Computed values

HSE06 predicts that NaTbS2 (space group R-3m) has a net magnetic moment of 1.50 μB per atom.
r2SCAN predicts that the InGaNSb(100) surface (space group #31) (7.6-Å-thick slab) has a mean distance to the nearest neighbour of 2.127 Å, a distance between the film's outermost nuclei of 7.186 Å and a shortest distance between two atoms of 1.843 Å.
HSE06 gives InGa2P3 (space group P2) a calculated widest gap near the Fermi level of 2.028 eV and a calculated gap between filled and empty levels of 2.028 eV.
PET-OMAD-S+D3(BJ) (machine-learned potential) gives Ga substituting for In (site 1 of 2) in MgIn2HfO6 (space group R3) (1 in 8) a substitution energy of -0.51 eV.